{"formula": "orthorhombic NiSi", "case": "F hopping between interstitial positions", "xc": "r²SCAN", "ΔE_m ([0 1 0] direction) [eV]": 0.66, "upper bound to the energy barrier for migration in three dimensions [eV]": 0.82}
{"formula": "Si", "case": "vacancy-assisted diffusion of substitutional Sn on Si sites, neutral charge state", "xc": "CCSD(T) embedded in RPA+", "remark": "In r2SCAN, at the lowest form, the triplet lies only +0.04 eV from the closed shell before it relaxes, and it has a path only in the smaller cell; The program warned of gap_may_close; The program warned of embedding_orbital_count_uncertain and gap_may_close; this method missed its lab check", "three-dimensional diffusion barrier [eV]": 1.51}
{"formula": "rock-salt RbI", "case": "V_{I} migration, 1+ charge state", "xc": "r²SCAN", "migration barrier for a nearest-neighbor hop of 5.23 Å [eV]": 0.62}
{"formula": "Al2O3", "case": "H migration by the interstitial mechanism, corundum, charge +1", "xc": "RPA+ on r2SCAN's orbitals", "remark": "this method missed its lab check", "three-dimensional diffusion barrier [eV]": 0.90}
{"formula": "garnet Al5Y3O12", "case": "Ca hopping between interstitial positions, 2+ charge state", "xc": "r²SCAN", "three-dimensional migration energy [eV]": 1.13}
{"formula": "C", "case": "Al migration by the interstitial mechanism, diamond-cubic, charge +1", "xc": "RPA+ on r2SCAN's orbitals", "three-dimensional diffusion barrier [eV]": 0.49}
{"formula": "CdTe", "case": "B hopping between interstitial positions, 3+ charge state", "xc": "r²SCAN", "three-dimensional migration energy [eV]": 1.03}
{"formula": "InP", "case": "Ru hopping between interstitial positions, 1+ charge state, unpaired electrons: 3", "xc": "r²SCAN", "remark": "The search reached its limit of time before it had tried every likely hop, so a lower path is likelier than usual", "three-dimensional diffusion barrier [eV]": 0.57}
{"formula": "ordered zinc-blende GaInAs2", "case": "Mn hopping between interstitial positions, 2+ charge state, unpaired electrons: 5", "xc": "HSE", "(0 0 1) in-plane migration barrier [eV]": 0.79}
{"formula": "MoS2", "sg": "P63/mmc", "case": "Ni migration by the interstitial mechanism, bulk 2H, charge 0", "xc": "HSE", "energy barrier for migration within the (0 0 1) plane [eV]": 1.18}
{"formula": "monoclinic HfO2", "case": "vacancy-assisted diffusion of substitutional N on O sites, 1+ charge state", "xc": "RPA+ on r2SCAN's orbitals", "remark": "this method missed its lab check", "barrier height for migration in the [1 -1 0] direction [eV]": 2.35}
{"formula": "ZnSe", "case": "As hopping between interstitial positions, 1+ charge state", "xc": "RPA+ on r2SCAN's orbitals", "remark": "this method missed its lab check", "three-dimensional diffusion barrier [eV]": 0.72}